non-crystalline HfO₂ with 6.7 surface OH groups per square nanometer, reaction HfCl4 → HfCl3* + Cl* at a full inhibitor layer of 1,2,4-triazole (bound by triazole + OH* → C2H2N3* + H2O; 4.2 per nm²), 1.19 nm² cell, gas at 10 Pa | transition-state theory on optB88-vdW//r2SCAN+rVV10 (remark: not checked against measurements; one patch of a glass that a learned potential made; with estimated vibrations) | log10 of the rate constant of the reaction from the adsorbed state in s⁻¹ (250 °C) -9.9
clean (100)-oriented TiN surface, reaction [C2H6N]* + Mo(CO)6 → [C2H6N]Mo(CO)5* + CO at a full inhibitor layer of bis(dimethylamino)dimethylsilane (bound by SiMe2(NMe2)2 → SiC4H12N* + C2H6N*; 1.1 per nm²), 1.78 nm² cell, gas at 10 Pa | transition-state theory on optB88-vdW//r2SCAN+rVV10 (remark: not checked against measurements; an unconfirmed saddle; with estimated vibrations) | log10 of the rate constant of the reaction from the adsorbed state in s⁻¹ (250 °C) -7.8
α-cristobalite SiO₂(101) surface with 4.9 OCH₃ groups per nm², reaction HfCl4 → HfCl3* + Cl* (opening one of the surface's Si-O bonds), 1.63 nm² cell, gas at 10 Pa | transition-state theory on rev-vdW-DF2//r2SCAN+rVV10 (remark: this method missed its lab check on sticking probabilities; a higher saddle may lie on the way; with estimated vibrations) | log10 of the rate constant of the reaction from the adsorbed state in s⁻¹ (250 °C) -4.9
clean (111) surface of copper, reaction [C4H9S]* + RuCpEt(CO)2 → Et* + [C4H9S]Ru(C5H5)(CO)2 (RuCpEt(CO)2 = dicarbonyl(cyclopentadienyl)(ethyl)ruthenium) at a full inhibitor layer of butanethiol (bound by BuSH → C4H9S* + ½ H2; 6.1 per nm²), less one molecule per cell,, 1.48 nm² cell, gas at 10 Pa | transition-state theory on rev-vdW-DF2//r2SCAN+rVV10 (remark: not checked against measurements; from a constrained structure, not a true saddle; with estimated vibrations) | log10 of the rate constant of the reaction from the adsorbed state in s⁻¹ (250 °C) -30.8
clean (110) surface of tungsten, reaction Ta(NtBu)(NMe2)3 → Ta(NtBu)(NMe2)2* + NMe2* (Ta(NtBu)(NMe2)3 = (tert-butylimido)tris(dimethylamido)tantalum) at a full inhibitor layer of butanethiol (bound by BuSH → C4H9S* + ½ H2; 6.1 per nm²), less one molecule per cell,, 1.48 nm² cell, gas at 10 Pa | transition-state theory on optB88-vdW//r2SCAN+rVV10 (remark: not checked against measurements; from a constrained structure, not a true saddle; the reference layer relaxed to a lower form; with estimated vibrations) | log10 of the rate constant of the reaction from the adsorbed state in s⁻¹ (250 °C) -48.6
bare Ru(0001), reaction HfI4 → HfI3* + I* at a full inhibitor layer of ethanol (bound by EtOH → C2H5O* + ½ H2; 5.7 per nm²), 1.57 nm² cell, gas at 10 Pa | transition-state theory on optB88-vdW//r2SCAN+rVV10 (remark: not checked against measurements; an inhibitor lifts off the surface, over an unknown barrier; from a constrained structure, not a true saddle; includes a rearrangement of the surface; other bonds change too; the inhibitors move aside, over an unknown barrier; the top may be a constrained point on the way into the layer; with estimated vibrations) | log10 of the rate constant of the reaction from the adsorbed state in s⁻¹ (250 °C) 0.8